Computed values

PCl3 adsorbed at the bare (101) facet of anatase-phase TiO2, coverage 0.86 per nm², intact / HSE06-D3//r2SCAN+rVV10 (remark: not checked against measurements; at best metastable, as a reacted form is lower in r2SCAN+rVV10) / adsorption energy, defined as E(adsorbate/surface) − E(surface) − E(free adsorbate): -0.83 eV
Zr3Ga5 (Cmcm), r2SCAN structure, axes b < a < c / HSE06 + Boltzmann transport with a constant mean free path (remark: the same calculation in r2SCAN missed its lab check) / effective carrier density derived from the magnitude of the averaged Hall coefficient at 295 K: 0.961 ×10²² cm⁻³ / Hall mobility per nanometre of carrier mean free path (T = 295 K): 2.76 cm² V⁻¹ s⁻¹
gas-phase dissociation IrMe(CO)3⁻ → Ir(CO)3 + CH3⁻ / ωB97M-V//ωB97X-D3(BJ) (remark: not checked against measurements) / ΔE of dissociation at 0 K: 3.99 eV
interstitial H near the interface of HfO2/SiO2 on Si(110), 0.1 Å into the amorphous SiO2 from interface 3, the second interface of SiO2 with HfO2, bonded to 1 O at charge +1, bonded to 2 Hf at charge -1 / TASK (remark: one site in one model; the same calculation in HSE06 missed its lab check) / E(+1/-1) − EV, with EV of Si: 0.75 eV
initially unpassivated aluminum (110) surface with sulfur adsorbed to an areal density of 6.7 atoms/nm², 0.90 nm² cell / r2SCAN+rVV10 (remark: a rebuilt layer, which a real surface needn't reach; from a provisional projection) / mean ICOHP for S-Al pairs where the added S binds to 3 Al: -4.64 eV / avg. S-Al bond order from ICOBI, added S on 3 Al: 0.67
wet-etch step in which aqueous H3PO4 breaks the Si-O bond of the arsenic-doped oxide model SiF3-OAs(OH)2, 3 further explicit waters, etchant at 1 mol/L, an alternative to the lowest path found, associative path / ωB97M-V/SMD//B3LYP-D4 (remark: this method missed its lab check) / activation free energy at 25 °C (largest rise from the reactants or any earlier minimum): 65.0 kJ/mol
InGaZnO4 (P2/m), vacancy of Zn next to interstitial H, Ga and Zn ordered in rows, charge 0, spin 1/2, about C1 symmetry, nucleus: Ga with 4 O at 1.82 to 1.88 Å, 2.69 Å from the atom with the most spin / r2SCAN on HSE06 geometries (remark: this charge is never the stable one; the sign means little, as η is near 1) / nuclear quadrupole coupling constant (NQCC) of gallium-69: -12.3 MHz
Cu (Fm-3m), solute Si on the (100) surface, unreconstructed, with the step along [011], on the vicinal (9 -1 1) surface with terraces 11.4 Å wide, one Si per 7.6 Å of step, with Si attached to the step as an adatom / GGA-PBEsol (remark: converged only to about 0.04 eV) / change in work function (Φ − Φ_clean): 0.06 eV
GeSi3 (P-4m2), In on Ge's site, an ordered alloy / r2SCAN with HSE06 band edges (remark: may be too deep; only probably shallow; this method missed its lab check) / E(1-/0) - E_VBM: 0.04 eV / E_CBM - E(1-/0): 0.89 eV
reaction Cu(hfac)2* → Cu(hfac)* + hfac* on Al-terminated θ-CuAl2(001) precovered with 1.1 hfac per nm², 1.83 nm² cell, hfac: hexafluoroacetylacetonate / RPBE//rev-vdW-DF2 (remark: the surface itself rearranges; the layer rearranges into a higher form than its reference, and a lower one may exist; only an estimate, as no saddle converged) / activation barrier relative to the adsorbed reactant: 0.13 eV
EI fragmentation Ti(NH2)4 + e⁻ → [NH2]⁺ + Ti(NH2)3 + 2e⁻ (gas phase) / r2SCAN-D4//ωB97X-D3(BJ) (remark: not checked against measurements) / minimum energy thermochemically required for the reaction at 0 K: 14.73 eV
clean Mo(110) surface, reaction InMe3 → InMe2* + Me* (InMe3 = trimethylindium) at a full inhibitor layer of (dimethylamino)trimethylsilane (bound by SiMe3(NMe2) → SiC5H14N* + ½ H2; 2.0 per nm²), 1.54 nm² cell, gas at 10 Pa / transition-state theory on r2SCAN+rVV10 (remark: not checked against measurements; from a constrained structure, not a true saddle; other bonds change too; the inhibitors move aside, over an unknown barrier; the top may be a constrained point on the way into the layer; with estimated vibrations) / decadic logarithm of the reverse reaction rate constant, k in s⁻¹, at 250 °C: -8.2
O2 dissociation (O2* → 2 O*) on Ru(0001) with 2.9 preadsorbed C2H5 per nm², 1.02 nm² cell / r2SCAN+rVV10//rev-vdW-DF2 (remark: the same calculation in rev-vdW-DF2 missed its lab check on clean surfaces' barriers; an adsorbed state may be short-lived; it may split as it lands; the layer rearranges into a higher form than its reference, and a lower one may exist; the search may have missed a lower arrangement of the layer; no saddle, as the path falls straight to the products) / energy of the highest point on the proposed path relative to the adsorbed reactant: 0.32 eV
bare monoclinic WO3(001) substrate, ordered monolayer of the thiol C11H24S (R-SH → RS* + H*, R = undecyl, H* on a surface anion), 1.84 molecules per nm², 1 per cell / BEEF-vdW on rev-vdW-DF2 geometries (remark: not checked against measurements; protons moved, so the layer isn't quite the equation's product) / monolayer formation energy per molecule from the uncoated substrate and the vapor (negative values favorable): -1.21 eV
the gas-phase dissociative electron attachment e⁻ + SiEtCl → SiEt⁻ + Cl / B2GP-PLYP-D3(BJ)//ωB97X-D3(BJ) (remark: not checked against measurements) / minimum energy thermochemically required for the reaction at 0 K: 3.67 eV
bare Si(100) slab with p(2×2) dimer buckling, surface Si atom (bonded to 3 Si, and to C of the adsorbate; 0.4 Å below the adsorbate-free surface's top heavy atom) beside intact adsorbed COS, coverage 0.85 per nm² / r2SCAN+rVV10 (remark: partly dissociated, with a bond stretched by over 18%) / Si–Si bond length: 2.35 Å / interatomic distance of the Si-C bond (substrate to adsorbate): 1.95 Å
aqueous conversion of [NbO(H2PO4)(OH)2(H2O)2] (distorted octahedral, singlet, ligand bound by 1 phosphoryl O, protonated at phosphoryl O ×2) to [NbO(H2PO4)(OH)2(H2O)] (octahedral, singlet, ligand bound by 2 phosphoryl O, protonated at phosphoryl O ×2), balanced by liquid water; ligand, in any protonation state: phosphate / ωB97M-V/SMD//B3LYP-D4 with no outer waters (remark: not checked against measurements) / standard-state Gibbs free energy change (25 °C): 13.1 kJ/mol
Cu2O(100) slab with 5.6 bridge-bonded OH per nm² (native Cu oxide model), reaction O-[C6H11]* + Hf(NMe2)4 → O-Hf(NMe2)3* + [C6H11]NMe2 (Hf(NMe2)4 = tetrakis(dimethylamido)hafnium) at a full inhibitor layer of 3-hexyne (bound by hexyne + H* → C6H11*; 2.8 per nm²), less one molecule per cell,, 1.43 nm² cell, gas at 10 Pa / transition-state theory on optB88-vdW//r2SCAN+rVV10 (remark: not checked against measurements; an unconfirmed saddle; other bonds change too; the separated products may be too high; with estimated vibrations) / log10(r_net / s⁻¹) per site at 150 °C, competing reactions neglected: -15.1 / log10(r_net / s⁻¹) per site at 250 °C, competing reactions neglected: -13.5 / log10(r_net / s⁻¹) per site at 350 °C, competing reactions neglected: -12.3
gas-phase DEA pathway of RuBr2(CO)3 with RuBr2(CO)2⁻ as the ionic fragment and CO as the neutral fragment / PBE0-D3(BJ)//ωB97X-D3(BJ) (remark: not checked against measurements) / minimum energy thermochemically required for the reaction at 0 K: -1.78 eV
GaAl7N8 (Cm), tungsten incorporated on the aluminum sublattice (W(Al)), an ordered alloy, on the 4b site with 4 N neighbours at a mean 1.89 Å / r²SCAN (remark: this charge state isn't settled) / Q_Bader(W), q = 0: 1.51 e / Q_Bader(W), q = -1: 1.13 e / Q_Bader(W), q = -2: 0.68 e
reaction 1/2 [RhCl(PF3)2]2(g) → Rh(s) + 2 PF3(g) + 1/2 Cl2(g) / CCSD(T) with measured sublimation enthalpies / ΔrH(298 K): 1.91 eV
the gas-phase reaction TaCl4(NEtMe) → TaCl4(NHMe) + C2H4 / transition-state theory on ωB97M(2)//PBE0-D3(BJ) (remark: not checked against measurements) / lg(k∞/s⁻¹) at T = 200 °C: -15.1 / lg(k∞/s⁻¹) at T = 300 °C: -10.0 / lg(k∞/s⁻¹) at T = 400 °C: -6.4
two-atom system of uncharged N and W in free space, lowest electronic state found, relative to the separate atoms / scalar-relativistic PBE0 (remark: not checked against measurements; lacks spin-orbit coupling, which matters here) / pair potential V(r) at r = 1.4 Å: -3.037 eV / pair potential V(r) at r = 1.5 Å: -5.096 eV
fluorine interstitial defect in amorphous In-Ga-Zn oxide of metal composition In:Ga:Zn = 1:3:2, at a site where it rests at charge -1 as a fluoride ion, with F bonded to Ga at 2.04 Å, In at 2.24 Å, Fermi level at the conduction band minimum, against ½F2 / HISS (remark: a learned potential made the glass; not checked against measurements; one site in one model) / charged-state formation energy (q = -1): -4.14 eV